{"formula": "Sr2Cu9Al", "sg": "Cmmm", "xc": "r²SCAN", "real permittivity ε′ at 633 nm": -11, "ε″(633 nm)": 8.6}
{"formula": "rhombohedral Sn2SeCl2", "sg": "R-3m", "xc": "r2SCAN+rVV10", "Sn–Cl nearest-neighbor distance [Å]": 2.85, "Sn–Se nearest-neighbor distance [Å]": 3.01}
{"formula": "Cs3BaMn2Br9", "sg": "P-3m1", "xc": "r2SCAN+U+rVV10", "atomic volume [Å³ per atom]": 35.7}
{"formula": "monoclinic In4Ti2Hf3", "sg": "C2/m", "xc": "r²SCAN", "elastic constant C11 [GPa]": 175, "elastic constant C12 [GPa]": 90.7, "elastic constant C13 [GPa]": 53.1, "elastic constant C22 [GPa]": 128, "elastic constant C23 [GPa]": 88.1, "elastic constant C33 [GPa]": 158}
{"formula": "Zr2GaTe", "sg": "Cmcm", "xc": "r2SCAN+rVV10", "density of states at the Fermi level [per eV per atom]": 0.36}
{"formula": "tetragonal Rh2Zr2Y", "sg": "I4/mmm", "xc": "r²SCAN", "shear elastic modulus [GPa]": 28.2, "Young's modulus E [GPa]": 78.6, "Poisson ratio (ν)": 0.39, "volumetric mass density [g/cm3]": 7.25, "bulk modulus [GPa]": 120, "universal anisotropy": 0.47}
{"formula": "CuMnIO6", "sg": "P42nm", "xc": "r²SCAN", "energy above the convex hull [meV atom⁻¹]": 95, "E_coh [eV/atom]": 3.69, "volumetric mass density [g/cm3]": 5.86, "formation energy per atom including spin-orbit coupling [eV/atom]": -0.851}
{"formula": "TbCr6Ge6", "sg": "Amm2", "xc": "r²SCAN", "d_NN(Ge–Ge) [Å]": 2.53, "d_NN(Cr–Cr) [Å]": 2.56, "Cr–Ge nearest-neighbor distance [Å]": 2.57, "Tb–Ge nearest-neighbor distance [Å]": 2.88}
{"formula": "tetragonal SnAlNi6", "sg": "P4/mmm", "xc": "r²SCAN", "remark": "metallic, and in good metals electrons carry most of the heat", "bulk modulus divided by modulus of rigidity": 2.09, "longitudinal speed of sound [km/s]": 5.99, "shear sound velocity [km/s]": 3.24, "Debye sound velocity v_D [km/s]": 3.61, "Debye temperature [K]": 473, "lower limit of lattice thermal conductivity [W/m-K]": 1.3}
{"formula": "monoclinic Sc6GeAs2Se3", "sg": "C2/m", "xc": "r²SCAN", "shear elastic modulus [GPa]": 58.2, "Young's modulus E [GPa]": 143, "Poisson ratio (ν)": 0.22, "volumetric mass density [g/cm3]": 4.89, "bulk modulus [GPa]": 86.2, "universal anisotropy": 0.37}
{"formula": "orthorhombic SnInNa2Cl5", "sg": "Cmc21", "xc": "r2SCAN+rVV10", "mean Na Bader volume [Å3]": 9.7, "mean In Bader volume [Å3]": 31.2, "mean Sn Bader volume [Å3]": 24.5, "mean Cl Bader volume [Å3]": 33.6}
{"formula": "monoclinic IrTl2Br2F4", "sg": "C2/m", "xc": "r2SCAN+rVV10 shifted to the HSE06 gap", "static refractive index n(0)": 2.13, "ε_inf": 4.55, "real refractive index (589 nm)": 2.11, "long-wavelength birefringence": 0.270, "birefringence at a wavelength of 589 nm": 0.309, "direct optical absorption onset E_onset at 1 μm⁻¹ [eV]": 1.69}
{"formula": "Rb3Pd2Br7", "sg": "I4/mmm", "xc": "r2SCAN+rVV10 shifted to the HSE06 gap", "n_o(589 nm)": 2.74, "refractive index n_c at 589 nm": 2.25}
{"formula": "CuPtO2", "sg": "Pmmm", "xc": "r²SCAN", "Cu–O nearest-neighbor distance [Å]": 1.96, "Pt–O nearest-neighbor distance [Å]": 2.03}
{"formula": "monoclinic Mn2La2Si2C", "sg": "C2/m", "xc": "r²SCAN", "average La Bader charge [e]": 1.52, "average Mn Bader charge [e]": 0.41, "average Si Bader charge [e]": -1.16, "average C Bader charge [e]": -1.53}
{"formula": "monoclinic ErHP4O12", "sg": "P21/c", "xc": "r²SCAN", "formation energy [eV/atom]": -2.51}
{"formula": "monoclinic In3La8", "sg": "C2/m", "xc": "r²SCAN", "atomic volume [Å³ per atom]": 32.5}
{"formula": "orthorhombic BiSr3P", "sg": "Pnma", "xc": "r2SCAN+rVV10", "ΔE(VB1–VB2) [eV]": 0.00}
{"formula": "trigonal NpGaYO6", "sg": "P-31c", "xc": "r²SCAN", "Ga–O nearest-neighbor distance [Å]": 2.00, "Np–O nearest-neighbor distance [Å]": 2.07, "Y–O nearest-neighbor distance [Å]": 2.29}
{"formula": "hexagonal RuMn3Sc2", "sg": "P63/mmc", "xc": "r²SCAN", "real permittivity ε′ at 633 nm": -2.0, "ε″(633 nm)": 25}
{"formula": "scheelite-type KIO4", "xc": "r²SCAN", "calculated band-gap energy [eV]": 3.14}
{"formula": "monoclinic BiSb11", "sg": "Cm", "xc": "r2SCAN+rVV10", "elastic constant C44 [GPa]": 33.3, "elastic constant C55 [GPa]": 32.8, "elastic constant C66 [GPa]": 33.4, "elastic constant C15 [GPa]": -20.5, "elastic constant C25 [GPa]": 20.6, "elastic constant C35 [GPa]": 0.3}
{"formula": "monoclinic InCa3P", "sg": "C2/m", "xc": "r2SCAN+rVV10", "Drude plasma energy ħΩ_p [eV]": 2.28, "root mean square (RMS) electron velocity on the Fermi surface [×10⁵ m/s]": 4.49, "electrical resistivity times electron MFP [×10⁻¹⁶ Ω m²]": 46.0, "ħω_p,min [eV]": 0.54, "ω_p,max [eV]": 3.65, "best-axis ρλ [×10⁻¹⁶ Ω m²]": 18.0}
{"formula": "rhombohedral MoLa3O6", "sg": "R-3", "xc": "HSE", "calculated smallest valence-to-conduction band separation at the same k-point [eV]": 2.86}